Calculated properties

harmonic transition-state theory on r2SCAN+rVV10//rev-vdW-DF2 run on cyclo[CCHCHCHCHCH](ads) + O(ads) → cyclo[CCCHCHCHCH](ads) + OH(ads) on Rh(111) (remark: the same calculation in rev-vdW-DF2 missed its lab check on barriers; the slab's lower magnetic state isn't used) finished: log10 of the forward rate coefficient in s⁻¹ per surface site at 200 °C, for unit coverages of the reactants = -2.8, log10 of the forward rate coefficient in s⁻¹ per surface site at 300 °C, for unit coverages of the reactants = 0.0, log10 of the forward rate coefficient in s⁻¹ per surface site at 400 °C, for unit coverages of the reactants = 2.0, log10 kb (s⁻¹ per site, unit coverages) at 300 °C = 5.1
harmonic transition-state theory on r2SCAN+rVV10//rev-vdW-DF2 run on reaction (Cp)* → CHCHCHCHCH* on Co/Si-terminated CoSi(100) (remark: the same calculation in rev-vdW-DF2 missed its lab check on barriers; the barrier may be too low, as DFT didn't follow the whole path; the slab's lower magnetic state isn't used) finished: log₁₀ of the forward rate constant kf (s⁻¹) at 200 °C = 2.1, log₁₀ of the forward rate constant kf (s⁻¹) at 300 °C = 4.0, log₁₀ of the forward rate constant kf (s⁻¹) at 400 °C = 5.4, lg(k_rev/s⁻¹) at 300 °C = 5.2
harmonic transition-state theory on optB88-vdW//rev-vdW-DF2 run on the reaction CH2C(C)CHCHC* → CHCHC* + CH2CC* on Sc/Si-terminated ScSi(010) (axes c < a < b) (remark: the same calculation in rev-vdW-DF2 missed its lab check on barriers) finished: log₁₀ of the forward rate constant kf (s⁻¹) at 200 °C = 0.2, log₁₀ of the forward rate constant kf (s⁻¹) at 300 °C = 2.5, log₁₀ of the forward rate constant kf (s⁻¹) at 400 °C = 4.1, log10 kb (s⁻¹ per site, unit coverages) at 300 °C = 2.8
harmonic transition-state theory on r2SCAN+rVV10//rev-vdW-DF2 run on CH3CH(CH3)OH(ads) → CH3C(CH3)OH(ads) + H(ads) on the Mo(110) surface (remark: the same calculation in rev-vdW-DF2 missed its lab check on barriers) finished: log₁₀ of the forward rate constant kf (s⁻¹) at 200 °C = 4.6, log₁₀ of the forward rate constant kf (s⁻¹) at 300 °C = 6.0, log₁₀ of the forward rate constant kf (s⁻¹) at 400 °C = 7.0, log10 kb (s⁻¹ per site, unit coverages) at 300 °C = 3.0, log10 of the reactive sticking coefficient at 300 °C = -0.9
harmonic transition-state theory on r2SCAN+rVV10//rev-vdW-DF2 run on Ir(C2H4)* → Ir* + C2H4* on the Ir(211) surface (remark: the same calculation in rev-vdW-DF2 missed its lab check on barriers) finished: log₁₀ of the forward rate constant kf (s⁻¹) at 200 °C = 5.3, log₁₀ of the forward rate constant kf (s⁻¹) at 300 °C = 6.5, log₁₀ of the forward rate constant kf (s⁻¹) at 400 °C = 7.3, log10 kb (s⁻¹ per site, unit coverages) at 300 °C = 7.3
harmonic transition-state theory on r2SCAN+rVV10//rev-vdW-DF2 run on decomposition step of surface-bound cyclic C(CC)CCC(CH)CHCH to cyclic C(C)CCC(CC)CHCH plus adsorbed H on Ru(10-15) (remark: the same calculation in rev-vdW-DF2 missed its lab check on barriers) finished: log₁₀ of the forward rate constant kf (s⁻¹) at 200 °C = 6.0, log₁₀ of the forward rate constant kf (s⁻¹) at 300 °C = 7.3, log₁₀ of the forward rate constant kf (s⁻¹) at 400 °C = 8.2, log10 kb (s⁻¹ per site, unit coverages) at 300 °C = 6.9
harmonic transition-state theory on RPBE//rev-vdW-DF2 run on reaction CO* → C* + O* on Ni/Si-terminated NiSi(010) (axes b < a < c) finished: log₁₀ of the forward rate constant kf (s⁻¹) at 200 °C = -3.1, log₁₀ of the forward rate constant kf (s⁻¹) at 300 °C = -0.5, log₁₀ of the forward rate constant kf (s⁻¹) at 400 °C = 1.3, log10 kb (s⁻¹ per site, unit coverages) at 300 °C = -4.8, log10 of the reactive sticking coefficient at 300 °C = -9.0
harmonic transition-state theory on RPBE//rev-vdW-DF2 run on CHCCHCHC* decomposition to CHCHC* and CHC* over the N-terminated (10-11) facet of epsilon-TaN (remark: the barrier may be far too high, as the path may not begin at the reactant's lowest pose) finished: log₁₀ of the forward rate constant kf (s⁻¹) at 200 °C = -2.0, log₁₀ of the forward rate constant kf (s⁻¹) at 300 °C = 0.6, log₁₀ of the forward rate constant kf (s⁻¹) at 400 °C = 2.4, log10 kb (s⁻¹ per site, unit coverages) at 300 °C = 0.4